DFT results

Compound; Symmetry; Case; Method; Remark; Result
PtSrSb (11-20) surface; P-6m2; d_slab = 4.5 Å; DFT-r2SCAN; doubtful; density of states N(E) averaged over approximately EF ± 0.2 eV 0.764 states/eV per atom
Pd3S; Cmcm; Cd-for-Pd substitution (10-fold site), 1 of 24 replaced; PET-OMAD-S (machine-learned potential); -; substitutional energy 0.20 eV
GaCuAg; P-6m2; -; DFT-PBEsol; -; density of states N(E) averaged over approximately EF ± 0.4 eV 0.285 states/eV per atom
Al5Ga2N7 (001) surface; C2/m; d_slab = 12.8 Å; DFT (LDA); -; E_vac − E_CBM 3.60 eV
Heusler Co2FeGe; -; Pb-for-Ge substitution, doped with 25% lead; DFT (LDA); -; "density of states N(E) averaged over approximately EF ± 0.4 eV 1.171 states/eV per atom; spin polarisation in the vicinity of the Fermi level -65.56 %; total spin magnetic moment of the cell 21.15 μ_B; maximum atom-resolved spin moment 2.753 μ_B"
GaIr2Sr2Ge; P4mm; In-for-Ge substitution, 1 of 4 replaced; DFT-PBEsol; -; density of states N(E) averaged over approximately EF ± 0.4 eV 0.460 states/eV per atom
Ba4Si2SeS7; P1; -; DFT-PBEsol; -; volume per atom 26.5 Å³/atom
AgScAs2 (100) surface; P4/nmm; d_slab = 9.6 Å; DFT-r2SCAN; -; surface energy σ 1.09 J m-2
Zn3Zr16Hf2N3; P1; intermediate defect pair; DFT-r2SCAN; -; "cell length a 7.673 Å; unit-cell parameter b 7.738 Å; unit cell dimension c 8.888 Å; shortest Hf···Hf pair distance d_min 3.419 Å"
AlMo2Ti (110) surface; F-43m; d_slab = 11.0 Å; r2SCAN-L; doubtful: it includes the strain energy of another functional's geometry; surface energy σ 2.08 J m-2
NbWS3Se; -; neutral Se-on-S antisite (site 2 of 3) in a sheet, 36-atom cell; rMS-RPBEl; -; density of states N(E) averaged over approximately EF ± 0.4 eV 0.416 states/eV per atom
ReSTe; I-4m2; Co substituting for Re, 1 in 8; DFT-HSE06; doubtful: it includes the strain energy of another functional's geometry; substitutional energy 1.51 eV
PdCo5 (110) surface; P4/mmm; d_slab = 3.6 Å; DFT-PBEsol; doubtful; spin polarisation in the vicinity of the Fermi level -74.93 %
RhLaAsF (101) surface; P4/nmm; d_slab = 7.3 Å; HSE12s; -; calculated band gap Eg 0.29 eV
PtTi3Si4; Pm; -; DFT-r2SCAN; -; "cell length a 4.918 Å; unit-cell parameter b 3.712 Å; unit cell dimension c 6.456 Å"
Ga2Ag2SSe3; C2; -; DFT-PBEsol; -; volume per atom 23.3 Å³/atom